Simulation summary

hybrid DFT (HSE06) gives interstitial H near the interface of a-SiO₂ on a-InGaZnO₄ (interface model 2) (z = 0.9 Å into a-SiO₂ (z = 0 at interface 2), nearest bonded atoms 1 O at q = +1 and 1 Zn at q = -1) (remark: one site in one model; one charge is only metastable; its depth differs with its charge; this method missed its lab check) a +1/0 trap level above the valence band edge of amorphous InGaZnO₄ of 5.28 eV, a (+1/0) charge transition level below the CBM of amorphous InGaZnO₄ of -2.65 eV, a +1/0 trap level above the valence band edge of amorphous SiO₂ of 6.05 eV, a (+1/0) charge transition level below the CBM of amorphous SiO₂ of 1.42 eV, a +1/-1 trap level above the valence band edge of amorphous InGaZnO₄ of 3.44 eV and a (+1/-1) charge transition level below the CBM of amorphous InGaZnO₄ of -0.82 eV.